Calculated properties

## Hf1 O2 [Pca21, orthorhombic], Hf-site W, charge -3, spin 1/2, about C1 symmetry, nucleus: Hf with 8 O at 2.03 to 2.86 Å, 3.7 Å from the atom with the most spin
HSE06 hybrid DFT results
remark: the electron may be partly the host's own
net spin on the atom (in its Voronoi cell): 0.005 electrons
net d spin on the atom (in its PAW sphere): 0.004 electrons